Computed values

r2SCAN meta-GGA run on CrThSe3 (Pnma, #62) finished: electron m* (∥ b) = 1.0 m0, c-axis electron effective mass = 1.1 m0, electron effective mass along the a axis = 8.6 m0
r2SCAN meta-GGA run on Ag2SeO4 (Fddd, #70) finished: c-axis electron effective mass = 0.31 m0, electron m* (∥ b) = 0.39 m0, electron effective mass along the a axis = 0.42 m0
r2SCAN+U run on AgNiInF6 (P-31c, #163) finished: m_e* in the ab plane = 0.51 m0, c-axis electron effective mass = 0.56 m0
r2SCAN+rVV10 run on TlGdSe2 (R-3m, #166) finished: m_e* in the ab plane = 1.0 m0, c-axis electron effective mass = 3.4 m0
r2SCAN meta-GGA run on CaRh2P2 (P3_221, #154) finished: m_e* in the ab plane = 0.44 m0, c-axis electron effective mass = 0.59 m0
r2SCAN+rVV10 run on CsAgZnS2 (Cmme) finished: c-axis electron effective mass = 0.46 m0, electron effective mass along the a axis = 0.49 m0, electron m* (∥ b) = 0.52 m0
r2SCAN+rVV10 run on NaZnAsSe3 (P2_1/m, #11) finished: electron m* (∥ b) = 0.12 m0, electron mass 5° off the a-axis = 0.65 m0, electron effective mass along a direction 5° from the reciprocal axis c* = 2.1 m0
r2SCAN+rVV10 run on Cs2Cd2Se2S (C2/m, #12) finished: electron m* (∥ b) = 0.24 m0, electron mass 9° off the a-axis = 0.25 m0, electron effective mass along a direction 9° from the reciprocal axis c* = 0.36 m0